Simulation summary

r2SCAN+rVV10 gives I4/mmm Hf3Te2(001) on P-3c1 Mg4Nb2O9(0001) a shortest distance across of 3.03 Å and an interface dipole of -0.145 eV. r2SCAN+rVV10 predicts that Pd (110) on a BiO2 (100) substrate has a shortest distance across of 2.05 Å and an interface dipole of 0.740 eV. r2SCAN+rVV10 predicts that Fm-3m Pb(110) on P42/mnm SnO2(110), fit 3 has a shortest distance across of 2.31 Å and an interface dipole of -2.09 eV. r2SCAN+rVV10 predicts that OsAs2 (010) on a trigonal SiO2 (10-10) substrate has a shortest distance across of 2.16 Å. r2SCAN+rVV10 gives NdZn (100) on a Zn2V2O7 (110) substrate a shortest distance across of 2.23 Å and an interface dipole of -1.89 eV. r2SCAN+rVV10 gives WC (11-20) on a SeO2 (100) substrate a shortest distance across of 2.05 Å and an interface dipole of -1.51 eV. r2SCAN+rVV10 gives Pr (0001) on a BAs (110) substrate a shortest distance across of 2.52 Å and an interface dipole of -1.82 eV. r2SCAN+rVV10 gives Fm-3m Ag(100) on P4/nmm LaOBr(001) a shortest distance across of 3.17 Å and an interface dipole of 0.662 eV. r2SCAN+rVV10 predicts that Al (100) on a Bi4Si3O12 (100) substrate has a shortest distance across of 1.79 Å. r2SCAN+rVV10 gives LaRu2 (111) on a Mg2V2O7 (001) substrate a shortest distance across of 2.05 Å and an interface dipole of -1.53 eV. r2SCAN+rVV10 predicts that CuTe (001) on a ZnO (10-10) substrate has a shortest distance across of 2.96 Å and an interface dipole of -0.694 eV. r2SCAN+rVV10 gives Co2MnSi (111) on a La2O2S (0001) substrate a shortest distance across of 1.83 Å and an interface dipole of 1.40 eV.